Simulation summary

According to HSEsol, Al2 As1 B1 P2 (#119) has a computed minimum direct energy gap of 1.561 eV and a hole effective mass m_h* harmonically averaged over directions of 0.296 m0.

At the rev-vdW-DF2 level, M-fergusonite LuNbO4(010) (5.4 Å slab) shows a computed minimum direct energy gap of 3.945 eV.